[r²SCAN] potassium orthovanadate in I-42m: absolute value of the nuclear quadrupole coupling constant of oxygen = 1.08 MHz, highest zero-field quadrupole resonance frequency of the O nuclei = 0.306 MHz
[r2SCAN+U+rVV10] Ni(BF4)2 in C2/c: ΔHf = -2.79 eV per atom
[r2SCAN+rVV10] Co1 Nb1 Te2 in P3m1: net magnetization = 0.00 μB per atom
[r²SCAN] YF3 in P-3c1: average electron effective mass = 8.00 mₑ
[HSE06] boron carbide in Cm: theoretical minimum direct band gap = 4.15 eV, theoretical fundamental gap including spin–orbit effects = 3.80 eV [experimental value: B4C (R-3m): band gap 2.09 eV (boron carbide, exact stoichiometry not stated; later revised value), band gap 2.09 eV (optical measurements)]
[r²SCAN] Mg1 Pd1 Pt1 in Pnma: absolute value of the nuclear quadrupole coupling constant of palladium = 56.4 MHz, highest zero-field quadrupole resonance frequency of the Pd nuclei = 15.7 MHz
[r2SCAN+rVV10] Cs1 K2 S4 Sb1 in I-42m: average electron effective mass = 1.30 mₑ
[r2SCAN+rVV10] Br6 Sn1 Tc1 in C2/m: average electron effective mass = 1.80 mₑ
[r2SCAN+U] Mn1 O6 Ta1 V1 in P-31c: Néel temperature TN = 26 K, TMF = 33 K, Curie–Weiss temperature = 5.7 K, total magnon bandwidth W_mag = 4.4 meV, maximum spin wave speed c_max = 1.3 km/s, minimum spin-wave velocity = 0.98 km/s
[r2SCAN+U] C2 Ca1 O6 V1 in R-3: absolute value of the nuclear quadrupole coupling constant of vanadium = 0.037 MHz, highest zero-field quadrupole resonance frequency of the V nuclei = 0.008 MHz, zz component of the C electric-field-gradient tensor in its principal axis system = 2.97 ×10²¹ V/m², (Vxx − Vyy)/Vzz at the C site = 0.00, zz component of the O electric-field-gradient tensor in its principal axis system = 12.3 ×10²¹ V/m², (Vxx − Vyy)/Vzz at the O site = 0.90
[r2SCAN+rVV10] RbGdZnS3 in Cmcm: electron m* (∥ a) = 1.0 mₑ, electron effective mass along c = 2.3 mₑ, electron effective mass me* along the b direction = 3.7 mₑ
[r²SCAN] CaLaRhPd in Amm2: optical dielectric constant (real part, 633 nm) = 1.2, imaginary part of the dielectric function at 633 nm = 18